H at an interstitial site in amorphous InGaZnO$_{4}$ formed by cooling at 270 K/ps, charge -1, with H bonded to Zn at 1.59 Å, Zn at 2.02 Å, and 2.65 Å from the nearest O; r²SCAN (remark: a learned potential made the glass; this method's wavenumbers just missed their lab check); highest-frequency H vibrational mode (harmonic): 1684 1/cm; Bader atomic charge of H: -0.43 e